DFT results

When magnesium at the aluminum position in Ni2Al3 (P-3m1) (lowest-energy inequivalent site, rich limits bounded by the elemental phases or spontaneous vacancy formation, competing compounds not considered) is calculated with PBEsol on r2SCAN geometries (remark: not checked against measurements), the Mg impurity formation energy in the Ni-rich limit, referenced to bulk Mg is 0.05 eV and the Mg impurity formation energy in the Al-rich limit, referenced to bulk Mg is 1.09 eV.

When one He atom in TiSi2O6 (amorphous) (most favorable site in one cell, center to nearest glass atom 2.76 Å before insertion, shortest contact after insertion 2.84 Å for He–O) is calculated with PBE0-D3(BJ) on r2SCAN+rVV10 geometries (remark: not checked against measurements; a learned potential made the glass; bonds of the glass change; counted from a lower form of the glass), the energy of solution from the gas phase (negative if energetically favourable) is -0.04 eV.

We ran r2SCAN meta-GGA on an excess Ru atom in non-crystalline Ta50N32O18 (optimized from starting points in the largest free-volume pockets, avg. over sites) (remark: not checked against measurements; a learned potential made the glass; an estimate, as the glass settled further at some sites; the glass settled further at some sites) and found that its heat of solution relative to bulk Ru is 0.69 eV.

When Cd on Ir's site in IrAl (Pm-3m) is calculated with RPBE on r2SCAN geometries (remark: not checked against measurements), the heat of solution of cadmium (references: bulk Cd and bulk Ir) is 3.18 eV.

When the V_Ti–S complex in titanium monosilicide (Pnma) (S with 1 Si and 4 Ti neighbours, host Si off its lattice sites, vacancy formation included, S from H2S releasing H2, μ_Ti from elemental Ti) is calculated with r2SCAN+rVV10 on rescaled r2SCAN geometries (remark: not checked against measurements), the energy of solution ΔE_sol (ZPE not included) is 3.45 eV and the dissolution energy with r2SCAN zero-point correction is 3.37 eV.

We ran RPBE on rescaled r2SCAN geometries on F trapped at a vacancy of B in TiB2 (P6/mmm) (F next to 3 Ti and 4 B, including the vacancy's formation, F taken from HF with release of H2, removed B referred to the pure element) (remark: not checked against measurements) and found that its energy of solution ΔE_sol (ZPE not included) is 6.58 eV and its dissolution energy with r2SCAN zero-point correction is 6.56 eV.

We ran PBEsol on r2SCAN geometries on a vanadium interstitial defect in titanium disilicide (Fddd) (remark: not checked against measurements) and found that its heat of solution of V from bulk vanadium is 2.74 eV.

When potassium at the osmium position in OsAl (Pm-3m) (Δμi ≤ 0 and vacancy E_f ≥ 0 as the only bounds on the rich limits, no limits from other compounds) is calculated with PBEsol on r2SCAN geometries (remark: not checked against measurements), the K impurity formation energy in the Os-rich limit, referenced to bulk K is 5.20 eV and the K impurity formation energy in the Al-rich limit, referenced to bulk K is 4.49 eV.

We ran r2SCAN meta-GGA on palladium at the zirconium position in zirconium diboride (P6/mmm) (remark: not checked against measurements; may not be converged with the cell's size) and found that its heat of solution of palladium (references: bulk Pd and bulk Zr) is 5.08 eV.

We ran r2SCAN on r2SCAN+rVV10 geometries on one Ne atom in Ga2O3 (amorphous) (most favorable site in one cell, center to nearest glass atom 2.41 Å before insertion, shortest contact after insertion 2.54 Å for Ne–O) (remark: not checked against measurements; a learned potential made the glass) and found that its energy of solution from the gas phase (negative if energetically favourable) is 0.26 eV.

When platinum at the nitrogen position in Ta4N5 (I4/m) (lowest-energy inequivalent site, rich limits bounded by the elemental phases or spontaneous vacancy formation, competing compounds not considered) is calculated with RPBE on r2SCAN geometries (remark: not checked against measurements), the Pt impurity formation energy in the Ta-rich limit, referenced to bulk Pt is 1.69 eV and the Pt impurity formation energy in the N-rich limit, referenced to bulk Pt is 3.10 eV.

We ran r2SCAN meta-GGA on an interstitial W atom in a-SiC:H with 42% H (charge 0 e, most stable site in each amorphous cell, cell-averaged) (remark: not checked against measurements; the glass is a bond-switching model) and found that its heat of solution relative to bulk W is 3.14 eV and its solution energy relative to a free W atom is -4.78 eV.

When Sn on Si's site in Mo3Si (Pm-3n) is calculated with optB86b-vdW on r2SCAN geometries (remark: not checked against measurements), the heat of solution of tin (references: bulk Sn and bulk Si) is 1.72 eV.

When an additional yttrium atom in an amorphous Si-rich SiN:H matrix with 13 atomic percent hydrogen (q = +3, EF = Eg/2 above the VBM, average of the lowest-energy sites of all cells) is calculated with r2SCAN meta-GGA (remark: not checked against measurements; the glass is a bond-switching model), the heat of solution relative to bulk Y is 1.23 eV and the solution energy relative to a free Y atom is -2.88 eV.

When interstitial I in TaN (P-62m) (most stable site, I taken from HI with release of H2) is calculated with r2SCAN+rVV10 on rescaled r2SCAN geometries (remark: not checked against measurements; the small cell strains the interstitial, raising its energy), the energy of solution ΔE_sol (ZPE not included) is 12.72 eV and the dissolution energy with r2SCAN zero-point correction is 12.75 eV.

When an antimony interstitial defect in ditantalum nitride (P-31m) is calculated with PBEsol on r2SCAN geometries (remark: not checked against measurements), the heat of solution of Sb from bulk antimony is 8.91 eV.

We ran RPBE on rescaled r2SCAN geometries on the V_B–O complex in hafnium diboride (P6/mmm) (O coordination: 1 B, vacancy E_f included, O ref.: H2O with H2 evolved, B ref.: pure element) (remark: not checked against measurements) and found that its energy of solution ΔE_sol (ZPE not included) is 4.51 eV and its dissolution energy with r2SCAN zero-point correction is 4.31 eV.

When tin at the vanadium position in vanadium mononitride (P-6m2) is calculated with optB86b-vdW on r2SCAN geometries (remark: not checked against measurements), the heat of solution of tin (references: bulk Sn and bulk V) is 6.75 eV.

When an excess Rh atom in non-crystalline Hf2Si2O5N2 (q = +3, EF = Eg/2 above the VBM, average of the lowest-energy sites of all cells) is calculated with DD-PBE0 on r2SCAN geometries (remark: not checked against measurements; a learned potential made the glass; charge or spin leaves the guest in some cells), the solution energy relative to a free Rh atom is -1.49 eV.

When Zn on Si's site in Ni3Si (Pm-3m) (rich limits set by the pure elements or spontaneous vacancies, ignoring other compounds) is calculated with RPBE on r2SCAN geometries (remark: not checked against measurements), the Zn impurity formation energy in the Ni-rich limit, referenced to bulk Zn is -0.45 eV and the Zn impurity formation energy in the Si-rich limit, referenced to bulk Zn is 1.25 eV.

When interstitial Cl in TaB2 (P6/mmm) (most stable site, Cl next to 1 B, Cl taken from Cl2 gas) is calculated with RPBE on rescaled r2SCAN geometries (remark: not checked against measurements; the real crystal is probably full of vacancies, unlike this ideal one; the small cell strains the interstitial, raising its energy), the energy of solution ΔE_sol (ZPE not included) is 11.06 eV and the dissolution energy with r2SCAN zero-point correction is 11.13 eV.

We ran r2SCAN meta-GGA on gallium at the aluminum position in Mo3Al (Pm-3n) (remark: not checked against measurements) and found that its heat of solution of gallium (references: bulk Ga and bulk Al) is 0.26 eV.

When B bound to a monovacancy in tungsten (Pm-3n) (most stable inequivalent W site, B coordinated by 8 W, vacancy formation included, B from B2H6 releasing H2) is calculated with r2SCAN+rVV10 on rescaled r2SCAN geometries (remark: not checked against measurements), the energy of solution ΔE_sol (ZPE not included) is 2.58 eV and the dissolution energy with r2SCAN zero-point correction is 2.21 eV.

We ran r2SCAN meta-GGA on zinc at the silicon position in titanium silicocarbide (P63/mmc) (remark: not checked against measurements) and found that its heat of solution of zinc (references: bulk Zn and bulk Si) is 0.62 eV.

We ran RPBE on r2SCAN geometries on sodium on a lattice site in osmium (P63/mmc) (remark: not checked against measurements) and found that its heat of solution of Na from bulk sodium is 3.73 eV.

We ran r2SCAN meta-GGA on palladium at the molybdenum position in molybdenum disilicide (I4/mmm) (remark: not checked against measurements; may not be converged with the cell's size) and found that its heat of solution of palladium (references: bulk Pd and bulk Mo) is 2.37 eV.

We ran r2SCAN meta-GGA on the V_Si–B complex in cobalt disilicide (Fm-3m) (B neighbouring 4 Co and 3 Si, vacancy creation included, B from B2H6 precursor giving off H2, Si removed to its elemental phase) (remark: not checked against measurements) and found that its energy of solution ΔE_sol (ZPE not included) is 1.94 eV and its solution energy E_sol including zero-point energy is 1.58 eV.

We ran RPBE on r2SCAN geometries on Sb on Au's site in AuAl2 (Fm-3m) (remark: not checked against measurements) and found that its heat of solution of antimony (references: bulk Sb and bulk Au) is 2.14 eV.

When Pt on C's site in HfC (Fm-3m) is calculated with PBEsol on r2SCAN geometries (remark: not checked against measurements), the Pt impurity formation energy, referenced to bulk Pt and diamond is 4.08 eV.

We ran optB86b-vdW on r2SCAN geometries on interstitial Sn in Ta2C (P-3m1) (remark: not checked against measurements) and found that its heat of solution of Sn from bulk tin is 8.36 eV.

When Sn on W's site in WN (Pm-3m) (rich limits set by the pure elements or spontaneous vacancies, ignoring other compounds) is calculated with PBEsol on r2SCAN geometries (remark: not checked against measurements), the Sn impurity formation energy in the W-rich limit, referenced to bulk Sn is 4.13 eV and the Sn impurity formation energy in the N-rich limit, referenced to bulk Sn is 3.04 eV.

When gallium at the nitrogen position in dititanium nitride (P42/mnm) (Δμi ≤ 0 and vacancy E_f ≥ 0 as the only bounds on the rich limits, no limits from other compounds) is calculated with r2SCAN meta-GGA (remark: not checked against measurements), the Ga impurity formation energy in the Ti-rich limit, referenced to bulk Ga is 2.37 eV and the Ga impurity formation energy in the N-rich limit, referenced to bulk Ga is 6.77 eV.